DFT results

crystal; symmetry; method; result
La2Ir2Zn; Immm; BEEF-vdW; density of states within about 0.2 eV of the Fermi energy 0.680 states/eV per atom
AgIn2BiS2; I-4m2, tetragonal; MACE-MPA-0 (machine-learned potential); E_form -0.24 eV/atom